First-principles data

trigonal Zn4SSe3 (11-20) (No. 156) (3.9 Å thin film) was studied in PBEsol, where its electron affinity equals 3.22 eV.
Within r²SCAN+D4, monoclinic Ga2AlP3 (100) (No. 5) (17.3 Å thin film) is found to have an electron affinity of 4.22 eV.
trigonal SrBeAsH (11-20) (No. 156) (5.9 Å thin film) was studied in HSE06, where its electron affinity equals 2.71 eV.
orthorhombic ScBiO3 (100) (No. 62) (5.8 Å thin film) was studied in SOGGA, where its electron affinity equals 2.90 eV.